At the r²SCAN level, a nanosheet of SnTiSSe3 (+3% uniaxial strain along a shortest lattice vector, other dimensions held) shows an average distance from each atom to its closest neighbor of 2.548 angstrom, a distance between the outermost atomic planes of 3.070 angstrom, a shortest bond length from S to its first coordination sphere of 2.388 angstrom and a longest S bond length in the first coordination shell of 2.625 angstrom.

According to r²SCAN, Ru4SnSi3 in R3 (on the lattice of Ru4GeSi3) has an average distance from each atom to its closest neighbor of 2.410 angstrom and an average distance from the Sn site to its 13 nearest neighbors of 2.760 angstrom.